{"compound": "Sr2Ni2Si5Ge", "space_group": "Amm2", "system": "P = 4 GPa", "method": "BEEF-vdW", "cell volume per atom [A^3/atom]": 17.0}
{"compound": "CuV2O6", "space_group": "P-1", "system": "uniaxial strain ∥ [001]: +0.5%", "method": "WC", "magnetization M [Bohr magnetons per atom]": 0.11}
{"compound": "BaAl2S4", "space_group": "I422", "method": "PBEsol+SOC", "cell volume per atom [A^3/atom]": 24.7}
{"compound": "Al3BP3As", "space_group": "Pmm2", "method": "r²SCAN", "remark": "doubtful", "direction-averaged hole mass m_h (harmonic mean) [m0]": 0.325}
{"compound": "Ta4ZrVN6", "space_group": "P-6", "system": "at the lattice parameters of Ta4NbVN6", "method": "rMS-RPBEl", "D(E) averaged from about 0.4 eV below to about 0.4 eV above E_F [states/eV per atom]": 0.163}
{"compound": "Cs3NaW2O8", "space_group": "P-3m1", "method": "HSE06+BSE", "E_B of the lowest-lying direct exciton [eV]": 2.491, "excitation energy of the lowest-lying bright excitonic state [eV]": 4.411, "BSE refractive index at 589 nm": 1.751}
{"compound": "Sr2Mn2SnGe", "space_group": "Imma", "method": "TASK", "remark": "not the ground state", "magnetization M [Bohr magnetons per atom]": 1.59}
{"compound": "AgNi2AlO4", "space_group": "I-42m", "system": "under biaxial strain of +1.2% in the (110) plane", "method": "GGA-PBEsol", "remark": "doubtful: the cells may differ in a second way, such as a distortion that only some of them made, so their differences needn't come from the stated change; without LO-TO splitting", "top zone-centre optical mode [cm-1]": 700}
{"compound": "Cr3Si-type Nb3Rh", "system": "under biaxial strain of +1.5% in the (001) plane", "method": "r2SCAN-L", "calculated electronic band gap [eV]": 0.00, "measured": "unstrained Nb3Rh (A15, Pm-3n): band gap = 0 eV (a metal, no gap)"}
{"compound": "AlGaS2Te", "space_group": "Cc", "method": "HSE", "calculated electronic band gap [eV]": 2.98}
{"compound": "Ag5Al", "space_group": "P4/mmm", "system": "uniaxial strain ∥ [100]: -0.75%", "method": "LDA", "calculated electronic band gap [eV]": 0.00}
{"compound": "Ta5V", "space_group": "P4/mmm", "system": "+3% [110] uniaxial strain, lateral dimensions fixed", "method": "GGA-PBEsol", "lowest zone-centre optic mode frequency (negative when imaginary) [cm-1]": 52.55}
{"compound": "Ru", "system": "+3% [0001] uniaxial strain, lateral dimensions fixed", "method": "LDA", "remark": "without LO-TO splitting", "top zone-centre optical mode [cm-1]": 223}
{"compound": "BaPt2Zn2", "space_group": "I4/mmm", "method": "r2SCAN+SOC", "D(E) averaged from about 0.2 eV below to about 0.2 eV above E_F [states/eV per atom]": 0.369}
{"compound": "ScZn2", "space_group": "P-62m", "method": "r2SCAN+SOC", "cell volume per atom [A^3/atom]": 17.0}
{"compound": "Co2ZnSi", "space_group": "Cmmm", "method": "HISS", "cell volume per atom [A^3/atom]": 10.5}